DFT results

CaTeO4 (Pbcn) by DFT-r2SCAN => density 4.63 g/cm³, energy above competing phases -49 meV/atom, cohesive energy 4.58 eV/atom